First-principles data

Formula  Case  Functional  Remark  Zr 3d5/2 BE (vs. E_vac, one-point calibration to experiment) [eV]
hydroxylated (001) face of monoclinic-phase ZrO2 bearing 7.5 bridging OH groups per square nanometer  surface Zr atom (bonded to 6 O; 1.2 Å below the surface's top heavy atom; one of 4 alike)  PBEsol ΔSCF on r2SCAN+rVV10 geometries  its lab check passed, but had no case like this; its calibration, in a metal, may not carry over; less sure for a transition metal in a compound  186.23